Relaxed structures from a DFT study of Al on Si's site next to C on Si's site in SiC (F-43m)

They can include metastable forms and reference structures, such as a clean host or a free molecule. Learned potentials proposed many of the starting structures, and made any amorphous part.

A periodic cell (AlC129Si126, charge +1), relaxed in HSE06:
256
Lattice="-8.6976 8.6976 8.6976 8.6976 -8.6976 8.6976 8.6976 8.6976 -8.6976" pbc="T T T"
C 7.612 9.781 -5.445
Si 6.531 6.532 -4.365
Si 10.874 6.513 -4.347
Si 6.513 10.873 -4.348
C 11.959 3.26 -3.258
C 5.442 5.443 -3.274
C 9.783 5.437 -3.266
C 7.613 7.612 -3.267
C 5.439 9.781 -3.265
C 3.267 11.953 -3.257
Si 13.044 2.171 -2.17
Si 10.871 4.346 -2.175
Si 6.528 4.357 -2.185
Si 4.353 6.527 -2.184
Si 8.698 6.524 -2.176
Si 6.524 8.697 -2.176
Si 4.346 10.87 -2.176
C 3.272 1.098 -1.085
C 14.166 3.223 -1.08
C 1.086 3.254 -1.085
C 5.44 3.266 -1.093
C 9.782 3.262 -1.09
C 3.262 5.436 -1.093
C 7.611 5.438 -1.091
C 11.968 5.423 -1.087
C 5.436 7.61 -1.091
C 9.786 7.607 -1.089
C 3.261 9.783 -1.09
C 7.606 9.788 -1.089
C 1.085 11.957 -1.086
C 5.419 11.971 -1.088
C 3.214 14.175 -1.075
Si 4.358 0.003 0.003
Si 15.245 2.117 0.019
Si 2.22 2.216 -0.04
Si 6.528 2.178 -0.003
Si 10.867 2.174 -0.001
Si 13.059 4.331 0.002
Si 0.001 4.35 0.001
Si 4.365 4.364 -0.015
Si 8.698 4.35 -0.001
Si 2.174 6.526 -0.005
Si 6.526 6.527 -0.004
Si 10.875 6.517 0
Si -0.001 8.696 0.001
Si 4.347 8.698 -0.004
Si 2.171 10.87 -0.002
Si 6.514 10.879 -0.002
Si 4.326 13.062 0.003
Si 2.119 15.251 0.047
C 3.272 -1.084 1.098
C 5.439 1.089 1.089
C 9.782 1.085 1.084
C 14.12 1.084 1.084
C 3.28 3.279 1.105
C 7.61 3.262 1.086
C 11.958 3.259 1.085
C 1.086 5.434 1.087
C 5.439 5.439 1.088
C 9.784 5.435 1.085
C 3.258 7.609 1.083
C 7.61 7.612 1.085
C 1.087 9.782 1.089
C 5.432 9.787 1.082
C -1.089 11.943 1.1
C 3.258 11.959 1.088
C 1.081 14.12 1.092
C 1.282 1.266 1.266
Si 15.245 0.019 2.116
Si 0.017 15.249 2.118
Si 13.044 -2.17 2.171
Si 2.22 -0.04 2.216
Si 6.528 -0.003 2.178
Si 10.867 -0.001 2.173
Si -0.039 2.209 2.209
Si 4.369 2.179 2.179
Si 8.698 2.173 2.173
Si 13.038 2.175 2.175
Si 2.179 4.366 2.177
Si 6.531 4.353 2.175
Si 10.872 4.35 2.175
Si -0.005 6.526 2.176
Si 4.347 6.529 2.169
Si 8.698 6.524 2.173
Si 2.174 8.697 2.174
Si 6.52 8.702 2.168
Si -0.002 10.863 2.179
Si 4.349 10.871 2.174
Si 2.174 13.038 2.178
C 14.166 -1.08 3.223
C -1.082 14.169 3.223
C 11.959 -3.257 3.26
C 1.086 -1.085 3.254
C 5.44 -1.093 3.266
C 9.782 -1.09 3.262
C 3.28 1.105 3.278
C 7.61 1.086 3.262
C 11.958 1.085 3.259
C 1.105 3.273 3.272
C 5.443 3.266 3.266
C 9.785 3.256 3.255
C 14.13 3.261 3.26
C -1.095 5.435 3.262
C 3.265 5.44 3.264
C 7.612 5.438 3.262
C 1.085 7.609 3.261
C 5.426 7.613 3.25
C -1.09 9.778 3.265
C 3.262 9.786 3.264
C 1.086 11.957 3.262
C 5.437 11.956 3.266
C 3.263 14.129 3.263
Si 10.871 -2.175 4.346
Si 8.698 -0.001 4.35
Si 13.059 0.002 4.331
Si 2.171 6.527 4.348
Si 6.519 6.533 4.338
Si 10.865 6.517 4.35
Si 4.349 8.695 4.349
Si 8.681 8.701 4.33
Si -2.175 10.873 4.343
Si 0.002 13.06 4.33
Si 6.528 -2.185 4.356
Si 0.001 0.001 4.35
Si 4.365 -0.015 4.364
Si 2.179 2.178 4.366
Si 6.531 2.175 4.353
Si 10.872 2.175 4.35
Si -0.016 4.36 4.36
Si 4.353 4.352 4.351
Si 8.708 4.351 4.351
Si 13.038 4.351 4.351
Si -2.188 6.526 4.355
Si -0.004 8.695 4.35
Si 2.173 10.871 4.351
Si 6.525 10.865 4.351
Si 4.351 13.04 4.353
C 5.442 -3.274 5.443
C 9.783 -3.265 5.437
C 3.262 -1.093 5.435
C 7.611 -1.091 5.438
C 11.968 -1.087 5.423
C 1.086 1.087 5.434
C 5.439 1.088 5.438
C 9.784 1.085 5.435
C -1.095 3.262 5.435
C 3.265 3.264 5.44
C 7.612 3.262 5.438
C -3.279 5.444 5.444
C 1.087 5.435 5.435
C 5.439 5.437 5.437
C 9.835 5.404 5.404
C -1.092 7.608 5.436
C 3.257 7.611 5.434
C 7.564 7.667 5.383
C -3.263 9.785 5.434
C 1.084 9.784 5.435
C -1.088 11.97 5.422
C 5.436 9.792 5.451
Si 6.531 -4.365 6.532
Si 10.874 -4.347 6.513
Si 4.353 -2.184 6.527
Si 8.698 -2.176 6.524
Si 2.174 -0.004 6.526
Si 6.526 -0.004 6.527
Si 10.875 0 6.517
Si -0.005 2.176 6.525
Si 4.347 2.169 6.529
Si 8.698 2.174 6.524
Si 2.172 4.348 6.526
Si 6.519 4.339 6.533
Si 10.865 4.35 6.517
Si -2.188 4.355 6.525
Si -4.371 6.535 6.535
Si -0.006 6.524 6.524
Si 4.338 6.516 6.516
Al 8.643 6.497 6.497
Si -2.176 8.698 6.522
Si 2.169 8.697 6.522
Si 6.507 8.663 6.503
Si -4.337 10.88 6.51
Si -0.001 10.877 6.516
C 7.613 -3.267 7.612
C 5.436 -1.091 7.61
C 9.786 -1.089 7.607
C 3.258 1.083 7.609
C 7.61 1.085 7.612
C 1.085 3.261 7.609
C 5.426 3.25 7.613
C -1.092 5.437 7.608
C 3.257 5.435 7.611
C -3.266 7.613 7.613
C 1.084 7.608 7.608
C 5.422 7.604 7.604
C -1.089 9.787 7.606
C 3.256 9.784 7.61
C 7.564 5.383 7.667
C 7.718 9.61 7.725
C -7.733 7.863 7.863
C 8.464 8.459 8.459
Si 6.524 -2.176 8.697
Si -0.001 0.001 8.696
Si 4.347 -0.004 8.698
Si 2.174 2.175 8.697
Si 6.52 2.168 8.702
Si 4.349 4.349 8.695
Si 8.681 4.33 8.701
Si -0.004 4.35 8.695
Si -2.176 6.522 8.698
Si 2.169 6.522 8.697
Si 6.507 6.504 8.663
Si -0.003 8.696 8.696
Si 4.336 8.692 8.692
C 7.718 7.725 9.61
C 7.612 -5.445 9.781
C 5.439 -3.265 9.781
C 3.261 -1.09 9.783
C 7.606 -1.089 9.788
C 1.087 1.089 9.782
C 5.432 1.082 9.787
C -1.09 3.265 9.778
C 3.262 3.264 9.785
C -3.263 5.434 9.785
C 1.084 5.435 9.784
C 5.436 5.451 9.792
C -1.089 7.606 9.787
C 3.256 7.61 9.783
Si 6.513 -4.347 10.873
Si 4.346 -2.176 10.87
Si 2.171 -0.002 10.87
Si 6.514 -0.002 10.879
Si -0.002 2.179 10.863
Si 4.349 2.174 10.871
Si -2.175 4.343 10.873
Si 2.173 4.351 10.871
Si 6.525 4.351 10.864
Si -4.337 6.51 10.88
Si -0.001 6.516 10.877
C -1.089 1.1 11.943
C 3.267 -3.257 11.953
C 1.085 -1.085 11.957
C 5.419 -1.087 11.971
C 3.258 1.088 11.959
C 1.086 3.262 11.957
C 5.437 3.266 11.956
C -1.088 5.422 11.97
Si 2.174 2.178 13.037
Si 4.351 4.354 13.039
Si 4.326 0.003 13.062
Si 0.002 4.33 13.06
C 1.081 1.092 14.119
C 3.263 3.263 14.129
C 3.214 -1.075 14.175
C -1.082 3.223 14.168
Si 0.017 2.118 15.249
Si 2.119 0.047 15.251

A periodic cell (AlC129Si126, net moment 1 μB), relaxed in HSE06:
256
Lattice="-8.6976 8.6976 8.6976 8.6976 -8.6976 8.6976 8.6976 8.6976 -8.6976" pbc="T T T"
Si 8.687 6.526 -6.518
Si 6.521 8.686 -6.522
C 7.613 5.427 -5.427
C 5.427 7.608 -5.428
C 7.61 9.783 -5.438
Si 8.696 4.347 -4.345
Si 6.522 6.52 -4.348
Si 4.345 8.697 -4.346
C 11.957 3.264 -3.265
C 5.433 5.433 -3.26
C 9.785 5.435 -3.26
C 3.257 7.611 -3.258
C 7.609 7.61 -3.261
C 5.434 9.786 -3.261
C 3.26 11.963 -3.261
Si 8.698 2.173 -2.174
Si 2.173 4.343 -2.174
Si 6.51 4.334 -2.177
Si 10.872 4.35 -2.175
Si 4.346 6.522 -2.174
Si 8.693 6.519 -2.176
Si 2.171 8.698 -2.172
Si 6.522 8.698 -2.175
Si 4.349 10.873 -2.174
Si 2.173 13.049 -2.174
C 11.958 1.089 -1.087
C 5.41 3.233 -1.094
C 1.087 3.256 -1.088
C 9.785 3.262 -1.087
C 14.128 3.266 -1.089
C 3.259 5.434 -1.089
C 7.602 5.428 -1.089
C 1.083 7.61 -1.084
C 5.435 7.611 -1.087
C 9.782 7.609 -1.089
C 3.262 9.787 -1.085
C 1.088 11.965 -1.089
Al -0.028 0.032 0.027
Si 8.698 0 0
Si 13.046 0 -0.001
Si 2.165 2.136 -0.031
Si 6.514 2.168 -0.007
Si 10.872 2.178 0.003
Si 15.22 2.171 -0.011
Si 0.001 4.341 -0.002
Si 4.346 4.341 -0.007
Si 8.695 4.346 -0.002
Si 2.173 6.521 -0.001
Si 6.521 6.522 -0.002
Si -0.004 8.698 0.003
Si 4.352 8.698 0.003
Si 2.174 10.874 0
Si 0.007 13.064 -0.008
C 3.273 -1.082 1.097
C 7.611 -1.088 1.086
C 11.958 -1.088 1.088
C 1.15 1.118 1.129
C 5.41 1.082 1.06
C 9.785 1.088 1.088
C 14.135 1.085 1.087
C 3.267 3.242 1.058
C -1.086 3.255 1.085
C 7.604 3.257 1.082
C 11.959 3.27 1.095
C 1.085 5.432 1.085
C 5.434 5.432 1.08
C 9.783 5.437 1.086
C -1.094 7.61 1.094
C 3.26 7.61 1.085
C 7.61 7.61 1.086
C 1.085 9.787 1.085
C 5.443 9.786 1.094
C -1.082 11.972 1.081
C 3.262 11.963 1.086
C 1.092 14.173 1.058
C -1.125 16.252 1.124
Si 4.356 -2.174 2.18
Si 8.698 -2.176 2.176
Si 2.184 0.01 2.188
Si 6.511 -0.002 2.162
Si 10.872 0 2.175
Si 0.01 2.171 2.175
Si 4.344 2.17 2.166
Si 8.694 2.174 2.17
Si 13.048 2.175 2.175
Si -2.174 4.346 2.173
Si 2.174 4.334 2.16
Si 6.519 4.347 2.169
Si 10.87 4.361 2.184
Si -0.002 6.521 2.174
Si 4.347 6.52 2.168
Si 8.697 6.523 2.172
Si -2.183 8.702 2.182
Si 2.171 8.698 2.17
Si 6.535 8.696 2.185
Si 0 10.879 2.169
Si 4.35 10.873 2.176
Si -2.175 13.05 2.174
Si 2.177 13.064 2.163
C 3.264 -3.259 3.261
C 11.957 -3.265 3.264
C 1.089 -1.087 3.264
C 5.44 -1.088 3.264
C 9.784 -1.087 3.262
C 3.276 1.086 3.276
C 7.602 1.088 3.254
C 11.958 1.089 3.263
C -3.265 3.267 3.265
C 1.088 3.266 3.267
C 5.434 3.259 3.256
C 9.783 3.264 3.261
C -1.093 5.438 3.263
C 3.261 5.428 3.252
C 7.607 5.436 3.257
C -3.284 7.616 3.283
C 1.086 7.609 3.258
C 5.433 7.61 3.257
C -1.086 9.789 3.259
C 3.256 9.786 3.254
C -3.261 11.959 3.26
C 1.087 11.971 3.251
Si 6.529 -2.178 4.35
Si 0 0 4.348
Si 8.694 0 4.345
Si -2.176 2.175 4.347
Si 6.521 2.176 4.347
Si 10.871 2.175 4.348
Si 4.348 4.347 4.345
Si 8.691 4.348 4.343
Si -0.002 4.352 4.349
Si 2.173 6.519 4.343
Si 6.517 6.524 4.341
Si 0.001 8.699 4.346
Si 4.341 8.698 4.341
Si -2.173 10.874 4.347
Si 2.173 10.878 4.342
Si -4.35 13.044 4.349
Si 2.174 -2.173 4.35
Si 10.871 -2.176 4.351
Si 4.356 0.001 4.356
Si 2.178 2.175 4.351
Si -4.353 4.358 4.353
Si -2.181 6.529 4.351
Si -4.374 8.718 4.373
C 5.445 -3.27 5.436
C 9.786 -3.264 5.437
C 3.266 -1.089 5.438
C 7.612 -1.087 5.437
C 1.086 1.089 5.437
C 5.442 1.089 5.441
C 9.782 1.089 5.435
C -1.096 3.27 5.436
C 3.264 3.264 5.438
C 7.611 3.266 5.435
C 1.087 5.437 5.436
C 5.436 5.439 5.432
C 9.788 5.437 5.428
C -3.285 5.462 5.439
C -1.086 7.612 5.435
C 3.259 7.608 5.431
C 7.6 7.616 5.424
C -3.258 9.786 5.432
C 1.088 9.787 5.432
C 5.421 9.784 5.421
C -5.435 11.958 5.434
C -1.087 11.955 5.438
C -5.539 7.726 5.538
Si 6.537 -4.364 6.523
Si 4.354 -2.179 6.523
Si 8.698 -2.177 6.524
Si 2.175 0 6.522
Si 6.527 0 6.525
Si -0.004 2.178 6.522
Si 4.355 2.18 6.523
Si 8.697 2.177 6.523
Si 2.174 4.35 6.523
Si -2.185 4.361 6.525
Si 6.534 4.366 6.52
Si 0.001 6.524 6.523
Si 4.347 6.525 6.523
Si -4.376 6.562 6.533
Si 8.71 6.564 6.484
C -6.508 8.706 6.507
Si -2.173 8.698 6.521
Si 2.175 8.698 6.521
Si 6.509 8.708 6.513
Si -4.384 10.835 6.506
Si 4.346 10.873 6.519
C -7.366 7.679 7.365
C -5.553 9.659 7.479
C 7.568 9.816 7.547
C 3.261 -3.261 7.61
C 7.612 -3.265 7.611
C 5.438 -1.088 7.611
C -1.089 1.088 7.61
C 3.265 1.09 7.609
C 7.612 1.09 7.612
C -3.262 3.264 7.611
C 1.086 3.262 7.61
C 5.446 3.273 7.61
C -5.429 5.437 7.606
C -1.087 5.437 7.611
C 3.26 5.435 7.61
C 7.638 5.475 7.605
C -3.258 7.61 7.61
C 1.088 7.609 7.612
C 5.433 7.611 7.608
C -1.087 9.783 7.61
Si 4.347 -4.346 8.699
Si 2.174 -2.173 8.696
Si 6.523 -2.177 8.699
Si -0.001 0 8.696
Si 4.351 0.001 8.696
Si -2.171 2.174 8.701
Si 2.173 2.173 8.696
Si 6.528 2.181 8.697
Si -4.344 4.348 8.704
Si 0.001 4.346 8.7
Si 4.344 4.347 8.699
Si -2.173 6.523 8.698
Si 2.175 6.519 8.702
Si 6.517 6.526 8.707
Si -6.485 6.564 8.685
Si -4.382 8.686 8.658
C 5.433 -3.26 9.79
C 3.262 -1.086 9.783
C 1.087 1.085 9.784
C 5.438 1.091 9.783
C -1.082 3.257 9.79
C 3.258 3.257 9.784
C -3.258 5.436 9.787
C 1.088 5.428 9.793
C 5.426 5.427 9.782
Si 4.346 -2.168 10.877
Si 2.176 0.001 10.87
Si 0.007 2.168 10.881
Si 4.35 2.176 10.87
Si -2.17 4.347 10.875
Si 2.176 4.334 10.884
Si 4.347 6.52 10.873
C 3.258 -3.236 11.982
C 1.087 -1.088 11.955
C -1.061 1.082 11.984
C 3.264 1.088 11.955
C 1.093 3.233 11.985
C -3.257 3.259 11.961
C -1.081 5.432 11.96
Si -4.346 4.347 13.046
Si 0.006 4.341 13.049
Si 2.164 -2.136 13.073
Si 0.039 -0.012 13.079
Si 2.191 2.137 13.081
Si -2.167 2.17 13.051
C -1.059 3.242 14.127
C 1.217 0.961 14.25
Si 0.031 2.136 15.229

A periodic cell (AlC129Si126, charge -1), relaxed in HSE06:
256
Lattice="-8.6976 8.6976 8.6976 8.6976 -8.6976 8.6976 8.6976 8.6976 -8.6976" pbc="T T T"
C 7.74 7.739 -7.732
Si 6.566 8.709 -6.565
C 7.616 5.464 -5.463
C 5.464 7.617 -5.463
Si 4.35 4.351 -4.351
Si 8.699 4.362 -4.364
Si 6.53 6.53 -4.36
Si 4.364 8.7 -4.363
C 3.263 3.264 -3.263
C 7.611 3.27 -3.27
C 11.962 3.261 -3.256
C 5.44 5.441 -3.268
C 9.785 5.437 -3.262
C 3.27 7.612 -3.27
C 7.612 7.611 -3.262
C 5.44 9.783 -3.262
C 3.269 11.952 -3.258
Si 4.348 2.178 -2.172
Si 8.697 2.178 -2.178
Si 13.055 2.171 -2.169
Si 2.174 4.346 -2.174
Si 10.873 4.348 -2.174
Si 6.524 4.353 -2.177
Si 4.351 6.524 -2.177
Si 8.698 6.523 -2.174
Si 2.178 8.7 -2.179
Si 6.525 8.697 -2.174
Si 4.349 10.872 -2.176
C 3.271 1.101 -1.087
C 7.61 1.089 -1.09
C 11.961 1.086 -1.086
C 1.089 3.264 -1.087
C 5.438 3.265 -1.089
C 9.784 3.262 -1.088
C 3.261 5.436 -1.089
C 7.611 5.437 -1.087
C 5.436 7.61 -1.087
C 9.785 7.608 -1.086
C 3.262 9.785 -1.088
C 1.086 11.959 -1.086
C 3.226 14.165 -1.081
C 0.02 0.014 0.014
Si 4.344 0.003 0.003
Si 2.139 2.138 -0.01
Si 6.523 2.176 0
Si 10.873 2.172 -0.001
Si 0 4.346 0
Si 4.337 4.337 -0.002
Si 8.698 4.349 0.002
Si 2.172 6.524 -0.002
Si 6.519 6.52 0.002
Si -0.001 8.7 0
Si 4.347 8.699 -0.001
Si 2.171 10.876 -0.002
Si 4.327 13.066 -0.001
C 0.964 0.98 0.98
C 3.271 -1.087 1.101
C 7.61 -1.09 1.089
C 11.961 -1.086 1.086
C 5.437 1.088 1.088
C 9.784 1.084 1.084
C 14.135 1.088 1.087
C 3.236 3.238 1.084
C -1.088 3.264 1.089
C 7.61 3.261 1.086
C 11.962 3.259 1.086
C 1.085 5.436 1.087
C 5.427 5.428 1.086
C 9.785 5.435 1.087
C -1.09 7.611 1.09
C 3.257 7.61 1.084
C 7.608 7.609 1.087
C 1.089 9.784 1.09
C 5.433 9.788 1.085
C -1.086 11.947 1.099
C 3.259 11.961 1.088
C 1.086 14.134 1.088
Si 2.139 -0.01 2.138
Si -0.013 2.143 2.143
Si 0.014 15.26 2.131
Si 4.348 -2.172 2.178
Si 8.697 -2.178 2.178
Si 13.055 -2.169 2.171
Si 6.523 0 2.176
Si 10.873 -0.001 2.172
Si 4.34 2.17 2.17
Si 8.699 2.173 2.173
Si 13.05 2.173 2.173
Si -2.175 4.348 2.174
Si 2.169 4.341 2.171
Si 6.523 4.349 2.178
Si 10.874 4.349 2.177
Si -0.001 6.524 2.176
Si 4.343 6.523 2.171
Si 8.697 6.523 2.18
Si -2.181 8.697 2.182
Si 2.178 8.699 2.178
Si 6.521 8.7 2.175
Si -0.002 10.869 2.179
Si 4.349 10.875 2.176
Si 2.17 13.052 2.171
C 3.236 1.084 3.238
C 1.081 3.24 3.24
C 5.424 7.609 3.249
C 3.263 -3.263 3.264
C 7.611 -3.27 3.27
C 11.962 -3.256 3.261
C 1.089 -1.087 3.263
C 5.438 -1.089 3.265
C 9.785 -1.087 3.261
C -1.088 1.09 3.264
C 7.61 1.087 3.261
C 11.962 1.086 3.259
C -3.261 3.262 3.262
C 5.43 3.258 3.258
C 9.784 3.255 3.254
C -1.09 5.437 3.263
C 3.257 5.43 3.258
C 7.608 5.435 3.261
C -3.273 7.611 3.272
C 1.088 7.61 3.263
C -1.088 9.781 3.267
C 3.268 9.786 3.269
C -3.259 11.964 3.26
C 1.088 11.96 3.262
Si 2.174 -2.174 4.346
Si 10.873 -2.174 4.348
Si 0 0 4.346
Si 4.337 -0.001 4.337
Si 8.698 0.002 4.349
Si -2.175 2.174 4.347
Si 2.169 2.171 4.341
Si 6.523 2.178 4.349
Si 10.874 2.177 4.348
Si -0.003 4.339 4.339
Si 4.351 4.35 4.349
Si 13.042 4.35 4.35
Si 2.177 6.521 4.348
Si 6.525 6.538 4.35
Si 8.682 8.697 4.35
Si -2.177 10.873 4.348
Si 4.35 -4.351 4.351
Si 8.699 -4.363 4.362
Si 6.524 -2.177 4.353
Si 8.71 4.358 4.357
Si -2.181 6.523 4.353
Si 10.863 6.512 4.358
Si -0.001 8.696 4.352
Si 4.364 8.697 4.36
Si 2.177 10.874 4.351
Si 6.528 10.865 4.357
C 5.44 -3.268 5.441
C 9.785 -3.262 5.437
C 3.261 -1.089 5.436
C 7.611 -1.087 5.436
C 1.085 1.087 5.436
C 5.427 1.086 5.428
C 9.785 1.087 5.435
C -1.09 3.263 5.437
C 3.257 3.258 5.43
C 7.608 3.261 5.435
C -3.271 5.441 5.441
C 1.087 5.429 5.429
C 5.436 5.434 5.434
C 9.827 5.403 5.403
C -1.089 7.609 5.437
C 3.264 7.609 5.437
C 7.563 7.659 5.381
C -3.264 9.786 5.437
C 1.087 9.785 5.437
C 7.616 -5.463 5.463
C 5.454 9.79 5.464
Si 6.53 -4.36 6.529
Si 4.351 -2.177 6.523
Si 8.698 -2.174 6.523
Si 2.172 -0.002 6.524
Si 6.519 0.002 6.52
Si -0.001 2.176 6.524
Si 4.343 2.171 6.523
Si 8.697 2.18 6.523
Si 2.177 4.348 6.521
Si -2.181 4.353 6.523
Si 6.525 4.35 6.538
Si 10.863 4.358 6.512
Si -4.369 6.531 6.531
Si -0.001 6.519 6.519
Si 4.359 6.523 6.523
Si -2.179 8.698 6.524
Si 2.177 8.697 6.523
Si 6.569 8.68 6.547
Al 8.695 6.56 6.56
Si -6.574 8.712 6.585
C 5.464 -5.463 7.617
C 3.27 -3.27 7.611
C 7.612 -3.262 7.611
C 5.436 -1.087 7.61
C 9.785 -1.086 7.608
C -1.09 1.09 7.611
C 3.257 1.084 7.61
C 7.608 1.087 7.609
C 5.424 3.25 7.609
C -3.273 3.272 7.611
C 1.088 3.263 7.61
C -1.089 5.438 7.609
C 3.264 5.437 7.609
C -3.265 7.612 7.612
C 1.087 7.607 7.607
C 5.44 7.61 7.61
C 7.74 -7.732 7.739
C 7.563 5.382 7.659
C -7.7 7.792 7.792
Si 6.566 -6.565 8.709
Si 4.364 -4.363 8.699
Si 2.178 -2.179 8.7
Si 6.525 -2.174 8.697
Si -0.001 0 8.7
Si 4.347 0 8.699
Si -2.181 2.182 8.697
Si 2.178 2.178 8.698
Si 6.521 2.175 8.7
Si -0.001 4.352 8.696
Si 4.364 4.361 8.697
Si 8.682 4.35 8.697
Si -2.179 6.524 8.697
Si 2.177 6.523 8.696
Si 6.569 6.547 8.68
Si -6.573 6.585 8.712
Si 0 8.695 8.695
Si 4.357 8.694 8.694
C 5.44 -3.261 9.783
C 3.262 -1.087 9.784
C 1.089 1.09 9.784
C 5.433 1.085 9.788
C -1.088 3.267 9.78
C 3.268 3.269 9.786
C -3.264 5.437 9.786
C 1.087 5.437 9.785
C 5.454 5.465 9.79
Si 4.349 -2.176 10.872
Si 2.171 -0.002 10.876
Si -0.002 2.179 10.868
Si 4.349 2.176 10.875
Si -2.177 4.348 10.873
Si 2.177 4.351 10.874
Si 6.528 4.357 10.865
C -1.086 1.1 11.946
C 3.269 -3.258 11.952
C 1.086 -1.086 11.959
C 3.259 1.089 11.961
C -3.259 3.26 11.964
C 1.088 3.263 11.96
Si 4.326 -0.001 13.065
Si 2.17 2.171 13.052
C 1.086 1.089 14.133
C 3.226 -1.081 14.165
Si 0.014 2.132 15.26
